Computed values

Within HSE06 hybrid DFT, substitutional Sc on the Si site in quartz (silicon dioxide) (space group P3_221) (charge +1, spin 1, about C1 symmetry, nucleus: Sc with 5 O at 1.85 to 2.32 Å, part of the defect, 3.27 Å from the atom with the most spin) (remark: not checked against measurements; a lower, rearranged state exists) is found to have a nuclear quadrupole coupling constant of ⁴⁵Sc of 37.1 MHz and a nuclear quadrupole coupling asymmetry η of 0.68.